{"compound": "pristine Cu(110)", "system": "tetrakis(dimethylamido)hafnium adsorbed on a full inhibitor layer of aniline (bound by aniline → C6H6N* + ½ H2; 3.7 per nm²), 1.08 nm² cell, gas at 10 Pa", "method": "transition-state theory on r²SCAN+rVV10", "remark": "not checked against measurements; with estimated vibrations", "base-10 logarithm of the equilibrium fractional coverage of the intact adsorbate at 250 °C, without reactions": -8.5}
{"compound": "clean (110) surface of molybdenum in comparison with amorphous HfO₂ bearing 6.7 OH per square nanometer", "system": "initial uptake of MoOCl4 with no inhibitor, precursor at 10 Pa", "method": "transition-state theory on r²SCAN+rVV10 (no better than guessing on published processes)", "remark": "this method missed its lab check on sticking probabilities; first steps on ideal surfaces, not a film's selectivity; one patch of a glass that a learned potential made; this approach missed its lab check on selectivity; uptake on HfO2 may be too low; uptake on Mo(110) may be too high", "log10 of the Mo(110)/HfO₂ uptake rate ratio at 250 °C": 1.5, "log10 of the Mo(110)/HfO₂ uptake rate ratio at 400 °C": 2.1, "log10 of the Mo(110)/HfO₂ uptake rate ratio at 550 °C": 3.2}
{"compound": "Si(100)-2×1 fully covered by H–Si–Si–NH₂ dimers with the same orientation along the row", "system": "reaction Si-H* + MoOCl4 → Si-(MoOCl4·H)*, 1.18 nm² cell", "method": "rev-vdW-DF2//r²SCAN+rVV10", "remark": "not checked against measurements", "reaction energy with the products still adsorbed, referenced to the separated reactants [eV]": -0.67}
{"compound": "a-Al₂O₃ with an OH site density of 7.2 sites/nm²", "system": "reaction O-H* + Si3H8 → O-SiH2(SiH3)* + SiH4, 1.11 nm² cell, gas at 10 Pa", "method": "transition-state theory on rev-vdW-DF2//r²SCAN+rVV10", "remark": "this method missed its lab check on sticking probabilities; includes a surface proton's move; one patch of a glass that a learned potential made; other bonds change too; the slab has a lower form; with estimated vibrations", "Arrhenius E_a of the reaction from the adsorbed state at 250 °C [eV]": 1.04}
{"compound": "pristine Pt(111)", "system": "reaction C2H3O2* + H2O → AcOH + OH* at a full inhibitor layer of acetic acid (bound by AcOH → C2H3O2* + ½ H2; 7.2 per nm²), 1.67 nm² cell, gas at 10 Pa", "method": "transition-state theory on r²SCAN+rVV10", "remark": "this method missed its lab check on layers' densities and losses", "Arrhenius desorption energy E_des of the gaseous product, T = 250 °C [eV]": 1.12, "log10 of the pre-exponential of the product desorption step in s⁻¹ at 250 °C": 17.0, "log10(k_des/s⁻¹) of the gaseous product at 250 °C": 6.2}
{"compound": "chlorinated monoclinic HfO2(-111), with 2.3 terminal Cl and 6.9 bridging Cl per nm²", "system": "MoF6 adsorbed, 1.31 nm² cell", "method": "transition-state theory on r²SCAN+rVV10", "remark": "not checked against measurements; includes the strain of a crowded layer", "log10(k_des/s⁻¹) for molecular desorption at 150 °C": 12.6}
{"compound": "OH-terminated α-cristobalite SiO₂(101) (single silanols, 4.9 OH/nm²)", "system": "reaction O-H* + RuCp2 → O-Ru(C5H5)* + CpH (RuCp2 = bis(cyclopentadienyl)ruthenium), 1.63 nm² cell", "method": "r²SCAN+rVV10", "H–C separation at the saddle point for the bond that forms [Å]": 1.13, "Ru–O separation at the saddle point for the bond that forms [Å]": 2.98, "O–H separation at the saddle point for the bond that breaks [Å]": 1.90, "smallest of the 5 scissile ruthenium–carbon bond distances at the transition state [Å]": 2.18, "longest of the 5 scissile Ru–C bond lengths in the TS geometry [Å]": 2.43, "lower limit of the transition-state imaginary frequency [cm-1]": 182}
{"compound": "pristine Ru(0001)", "system": "reaction Ru(tmm)(CO)3 → C7H5O3Ru* + H* (by C-H scission; Ru(tmm)(CO)3 = tricarbonyl(trimethylenemethane)ruthenium) at a full inhibitor layer of butyltrihydroxysilane (bound by Si(nBu)(OH)3 → SiC4H11O3* + ½ H2; 5.1 per nm²), less one molecule per cell,, 1.57 nm² cell, gas at 10 Pa", "method": "transition-state theory on optB88-vdW//r²SCAN+rVV10", "remark": "not checked against measurements; an unconfirmed saddle; the reference layer relaxed to a lower form; with estimated vibrations", "Arrhenius E_a of the reaction from the adsorbed state at 250 °C [eV]": 1.55, "lg(k/s⁻¹) for the reaction starting from the adsorbed state, 250 °C": -2.5, "log10 of the backward rate constant (s⁻¹) at 250 °C": 7.4, "log10 of the reactive sticking coefficient at 250 °C": -14.4}
{"compound": "pristine W(110)", "system": "reaction C5H7N2* + H2 → IMe + H* at a full inhibitor layer of 1,3-dimethylimidazol-2-ylidene (bound by IMe → C5H7N2* + ½ H2; 3.4 per nm²), 1.48 nm² cell", "method": "RPBE//r²SCAN+rVV10", "remark": "r2SCAN+rVV10 missed its lab check on layers' densities and losses", "reaction energy with the products still adsorbed, referenced to the separated reactants [eV]": -0.09, "ΔE_r for non-interacting reactants going to non-interacting products [eV]": -0.55, "desorption energy E_des of the gas-phase product [eV]": -0.46}
{"compound": "clean TiSi₂(001) with the C54 structure", "system": "reaction C6H9* + H2 → hexyne + H* at a full inhibitor layer of 3-hexyne (bound by hexyne → C6H9* + H*; 2.6 per nm²), 1.57 nm² cell", "method": "RPBE//r²SCAN+rVV10", "remark": "r2SCAN+rVV10 missed its lab check on layers' densities and losses; the slab has a lower form", "activation energy from the adsorbed state [eV]": 0.53, "ΔE_TS (vs. separated reactants) [eV]": 0.72, "max ΔE‡ from a minimum on the path [eV]": 0.63}
{"compound": "clean (100)-oriented TiN surface", "system": "reaction [CH3O3S]* + MoCl5 → Cl* + [CH3O3S]MoCl4* at a full inhibitor layer of methanesulfonic acid (bound by MeSO3H → CH3SO3* + ½ H2; 5.6 per nm²), 1.78 nm² cell, gas at 10 Pa", "method": "transition-state theory on rev-vdW-DF2//r²SCAN+rVV10", "remark": "not checked against measurements; from a constrained structure, not a true saddle; the adsorbed precursor is ionized, so this holds only at about one per cell; the final products' energy is unknown; with estimated vibrations", "common logarithm of the net per-site reaction rate in s⁻¹ at 250 °C, competition from other reactions ignored": -40.5, "common logarithm of the net per-site reaction rate in s⁻¹ at 400 °C, competition from other reactions ignored": -32.0, "common logarithm of the net per-site reaction rate in s⁻¹ at 550 °C, competition from other reactions ignored": -26.5}
{"compound": "amorphous Si3N4 with 4.3 NH2 and 4.3 NH per nm²", "system": "reaction C8H18O3P* + H2 → OctPO3H2 + H* at a full inhibitor layer of octylphosphonic acid (bound by OctPO3H2 + NH2* → PC8H18O3* + NH3; 4.3 per nm²), 1.16 nm² cell", "method": "r²SCAN+rVV10", "remark": "one patch of a glass that a learned potential made; the slab has a lower form", "Bader charge of the reacting Si atom at the transition state [e]": 3.20, "Bader charge of the reacting O atom at the transition state [e]": -1.50}
{"compound": "amorphous MoO₃ with 4.1 × 10¹⁴ OH/cm² (model of Mo native oxide)", "system": "reaction Mo(PhEt)2 → C16H19Mo* + H* (by C-H scission; Mo(PhEt)2 = bis(ethylbenzene)molybdenum), 1.46 nm² cell, gas at 10 Pa", "method": "transition-state theory on r²SCAN+rVV10", "remark": "this method missed its lab check on sticking probabilities; a higher saddle may lie on the way; a lower path may exist; one patch of a glass that a learned potential made; with estimated vibrations", "log10 of the pre-exponential factor for the reaction from the adsorbed state in s⁻¹ at 250 °C": 12.6, "lg(k/s⁻¹) for the reaction starting from the adsorbed state, 250 °C": -11.1}
{"compound": "pristine Mo(110)", "system": "tricarbonyl(trimethylenemethane)ruthenium adsorbed on a full inhibitor layer of ethanol (bound by EtOH → C2H5O* + ½ H2; 5.9 per nm²), less one molecule per cell,, 1.54 nm² cell", "method": "transition-state theory on r²SCAN+rVV10", "remark": "not checked against measurements; it binds more strongly between the inhibitors; the reference layer relaxed to a lower form; with estimated vibrations", "log10(k_des/s⁻¹) for molecular desorption at 150 °C": 12.8}
{"compound": "pristine Co(0001)", "system": "reaction C2H5O* + H2O → EtOH + OH* at a full inhibitor layer of ethanol (bound by EtOH → C2H5O* + ½ H2; 5.4 per nm²), 1.47 nm² cell", "method": "r²SCAN+rVV10", "remark": "this method missed its lab check on layers' densities and losses", "reaction energy with the products still adsorbed, referenced to the separated reactants [eV]": 0.01, "ΔE_r for non-interacting reactants going to non-interacting products [eV]": 0.45, "desorption energy E_des of the gas-phase product [eV]": 0.44}
{"compound": "hydroxylated monoclinic ZrO2(-111), with 4.5 bridging OH per nm², carrying the product of O-H* + Ru(PhEt)(Et-chd) → O-Ru(PhEt)(Et-chd·H)*", "system": "H2 adsorbed, 1.33 nm² cell", "method": "optB88-vdW//r²SCAN+rVV10", "remark": "not checked against measurements", "molecular ΔE_ads (negative for binding) [eV]": -0.23}